- Sr2SiTe2S2 [P21/m]: r2SCAN+rVV10 atomic volume 28 A^3/atom
- Pb8Te [I4/mmm]: r2SCAN meta-GGA total magnetic moment per atom 0.0 μB/atom
- ZnWO4 [P2/c], neutral W vacancy, W-rich: r2SCAN meta-GGA formation enthalpy 14.0 eV
- half-Heusler ZnNiSb, sulfur at an interstitial site (S_i): r2SCAN meta-GGA (remark: with the framework broken) binding energy Eb of one inserted S atom -2.00 eV